{"compound": "PtSi2", "space_group": "Pnnm", "method": "r²SCAN", "heat of formation [eV atom⁻¹]": -0.42}
{"compound": "Cs₃AlS₃", "space_group": "P2₁/c", "method": "r²SCAN+rVV10", "minimum aluminum–sulfur bond distance d_min [Å]": 2.23, "minimum cesium–sulfur bond distance d_min [Å]": 3.33}